Computed values

[harmonic transition-state theory on r2SCAN+rVV10//rev-vdW-DF2] step CH3CH(CH3)OH* → CH3C(CH3)OH* + H* on DMPD-precovered Ru(0001) (1.3 DMPD/nm²), 1.59 nm² cell, dmpd: 2,4-dimethylpentadienyl (remark: the same calculation in rev-vdW-DF2 missed its lab check on clean surfaces' barriers; any barrier to entering the layer is left out; may be too fast, as any rise to the separated fragments isn't counted): log10 of the reactive sticking coefficient at 300 °C, neglecting site blocking by the layer = -2.1
[harmonic transition-state theory on rev-vdW-DF2] H2* dissociation to 2 H* on Mo(110) + 2.3 PhEt/nm², 1.75 nm² cell, PhEt: ethylbenzene (remark: this method missed its lab check on clean surfaces' barriers; any barrier to entering the layer is left out): log10 of the reactive sticking coefficient at 300 °C, neglecting site blocking by the layer = 0.0